tetragonal Ag1 Bi1 Br6 Cs1 Rb1 (P4mm); PBEsol (remark: doubtful: the cell and its end members may not have kept one structure); energy of mixing from Cs2AgBiBr6 and Rb2AgBiBr6 in the P4/mmm structure: -0.861 meV/atom